ordered GeS₀.₅Te₀.₅Se (space group Cm, no. 8); r2SCAN+D3(BJ); cell volume per atom: 30.6 Å³/atom
W₃Si₂Ge₄ (space group C2, no. 5); r2SCAN+rVV10; cell volume per atom: 14.4 Å³/atom
germanium(IV) fluoride (space group I-43m, no. 217), at p = 2 GPa; DD-RSH-CAM; computed minimum direct energy gap: 13.44 eV
LaCo2B2 (space group I4/mmm), at 12 GPa; GGA-PBEsol; out-of-plane (c-axis) ρλ product: 8.466 10⁻¹⁶ Ω m²
AlNiCu (space group P4mm, no. 99); r2SCAN meta-GGA; crystallographic density Dx: 6.939 g cm⁻³; average distance from each atom to its closest neighbor: 2.459 Å; unit cell dimension a: 2.940 Å; lattice parameter c: 8.261 Å; mean distance d_avg of the 12 nearest atoms from the Al site: 2.628 Å
HfNbF₆ (space group Fm-3m, no. 225); r2SCAN meta-GGA (remark: doubtful: a missing or small moment may come from starting with too little spin, or none); electronic DOS in a window of about ±0.2 eV centered on the Fermi energy: 1.354 states/eV per atom
NaFe₂BiO₆ (space group R3, no. 146); HSE06 hybrid DFT; formation energy per atom: -1.25 eV per atom
VTaCO (space group P-6m2, no. 187); HSE06 hybrid DFT; computed Eg: 0.00 eV
Ta₄AlSi (space group I422, no. 97); GGA-PBEsol; electronic DOS in a window of about ±0.4 eV centered on the Fermi energy: 0.611 states/eV per atom
iron digermanide (space group P4₂/mnm, no. 136); r2SCAN meta-GGA (remark: doubtful: the gap is so narrow that the bands may be inverted); reciprocal of the direction-averaged inverse hole effective mass: 0.220 mₑ
delafossite LaCuO₂ (space group R-3m, no. 166); r2SCAN meta-GGA; mean electronic dielectric constant ε∞: 4.569; mean long-wavelength refractive index: 2.138; birefringence (ne − no): -0.137
AgBTeSe (space group I2₁2₁2₁, no. 24); r2SCAN+rVV10 (remark: doubtful); reciprocal of the direction-averaged inverse hole effective mass: 0.281 mₑ
Bi₇SbO₁₂ (space group P1, no. 1); r2SCAN meta-GGA; crystallographic density Dx: 8.168 g cm⁻³; average distance from each atom to its closest neighbor: 2.089 Å; unit cell dimension a: 5.111 Å; cell length b: 5.582 Å; lattice parameter c: 12.66 Å; avg. distance from Bi to its 5 NNs: 2.301 Å
SrMg₂SbBi (space group P3m1, no. 156); PET-OMAD-S (machine-learned potential); formation energy per atom: -0.69 eV per atom
zinc(II) oxide (space group P4₂/mnm, no. 136); HSE06 hybrid DFT; computed minimum direct energy gap: 2.345 eV [experiment: ZnO (wurtzite, P63mc): band gap 3.2 eV]
TiTeHI (space group R3m); RPA@r2SCAN; formation energy per atom: -0.67 eV per atom
Lu₂Pt₂Al (space group Immm, no. 71); r2SCAN-L; computed Eg: 0.00 eV
AuAgSn (space group Imm2); r2SCAN meta-GGA; crystallographic density Dx: 10.81 g cm⁻³; average distance from each atom to its closest neighbor: 2.809 Å; unit cell dimension a: 3.814 Å; cell length b: 4.738 Å; lattice parameter c: 7.202 Å; mean distance d_avg of the 4 nearest atoms from the Ag site: 2.820 Å
K₂PdH₆ (space group Fm-3m, no. 225), constrained to the Rb₂PdH₆ lattice; M11-L; computed minimum direct energy gap: 3.288 eV
InAl₅AsSb₅ (space group P3m1, no. 156), +3% (11-20) biaxial strain, out-of-plane dimension fixed; HSE06 hybrid DFT; average distance from each atom to its closest neighbor: 2.675 Å; d_min(As–first shell): 2.512 Å; distance from arsenic to the furthest atom in its first coordination sphere: 2.729 Å
MgPd5 (space group Cmmm), -1.2% biaxial strain in the (001) plane; r2SCAN meta-GGA; unit cell dimension a: 3.814 Å; cell length b: 11.72 Å; lattice parameter c: 4.008 Å; crystallographic density Dx: 10.31 g cm⁻³; average distance from each atom to its closest neighbor: 2.725 Å; d_min(Pd–first shell): 2.720 Å
ordered Ta₀.₅Nb₀.₅Au (space group P4/mmm, no. 123); r2SCAN meta-GGA; cell volume per atom: 17.3 Å³/atom
ScCoIr2B2 (space group Cccm), +2% biaxial strain in the (010) plane, other dimensions held; PET-OMat-S (machine-learned potential); strain energy per atom: 15.79 meV atom⁻¹; average in-plane stress (σxx + σyy)/2 (tensile > 0): 9.932 GPa
Heusler Co₂MnSb (space group Fm-3m, no. 225), at p = 1.5 GPa; CHGNet 0.3.0 (machine-learned potential); lowest zone-center optical phonon frequency (negative if imaginary): 86.89 cm-1